Computed values

| Formula | Space group | Case | Theory | Result |
|---|---|---|---|---|
| NbVO<sub>4</sub> | Cm | - | DFT-PBEsol | lattice constant a 12.24 Å; lattice constant b 3.897 Å; lattice constant c 6.544 Å |
| Zn<sub>2</sub>AgSr<sub>3</sub>Ba<sub>3</sub> | P31m | - | PBEsol+D3(BJ) | density of states within about 0.4 eV of the Fermi level 1.260 states/eV per atom |
| TaW2Mo | F-43m | (110) surface, 4.5 Å film | HLE17 | work function 4.91 eV |
| Sn<sub>4</sub>Sr<sub>4</sub>O<sub>11</sub> | Pm | Pb dopant on a Sn site (Pb<sub>Sn</sub>) (5-fold site), 25% Pb | r2SCAN+rVV10 | calculated widest gap near the Fermi level 0.915 eV; calculated gap between filled and empty levels 0.915 eV |
| Zr4NiZn3 | P4/mmm | (110) surface, 6.9 Å film | SevenNet-0 (machine-learned potential) | surface energy 1.46 J/m2 |
| CdI2-type CoBr<sub>2</sub> | - | ultrathin sheet, 4 layers | DFT-HSE06 | ionization energy 7.40 eV |
| Cr<sub>2</sub>WTa | Fm-3m | (110) surface, 4.3 Å film | MGGAC | density of states within about 0.2 eV of the Fermi level 1.167 states/eV per atom |
| Ga<sub>6</sub>CoBa | P4/mmm | - | PET-OMat-S (machine-learned potential) | elastic constant C44 30.23 GPa; Poisson's ratio (Hill average) 0.278 |